Simulation summary

Crystal	Symmetry	System	Method	Remark	Result
Ca3In12Sn	No. 123	-	PBEsol	-	D(E) averaged from about 0.4 eV below to about 0.4 eV above E_F 0.481 states/eV per atom
TiCo2Al2 (11-20)	No. 160	5.5 Å film	r²SCAN	doubtful	workfunction 3.76 eV